Calculated properties

ordered Cd0.5Zn0.5Te(10-10) [P3m1], CdTe-terminated, with ZnTe beneath, from the bulk band edges | r2SCAN+rVV10 | conduction band minimum below the vacuum level 4.04 eV
Ca5MgZn2(001) [I4/mcm], terminated by a half layer of Mg, with 2 Ca beneath | r2SCAN meta-GGA | surface energy γ 0.55 J m-2
In2TeSe2 [I41md], selenium-on-tellurium antisite defect | r2SCAN+rVV10 with HSE06 band edges | number of unpaired electrons in the +1 charge state 1 | number of unpaired electrons in the 0 charge state 0.00
LiGaGe [P63mc], (10-11) surface, ending in Ga over LiGe and, on the other side, ending in Li over Ga | r2SCAN meta-GGA | mean surface excess energy per unit area 0.89 J m-2 | average of the principal surface stresses (mean of both faces, tension positive) 0.8 N/m